With ωB97M-V//ωB97X-D3(BJ), we obtain for gaseous HfCl4(NMe3) (name: tetrachloro(trimethylamine)hafnium) (remark: not checked against measurements) a vertical ionisation energy (VIE) of 10.73 eV, an adiabatic ionization energy (AIE) with the cation as a loose complex of fragments of 8.53 eV, a vertical EA of 0.34 eV, an adiabatic EA of 0.69 eV and an anion VDE of 1.45 eV.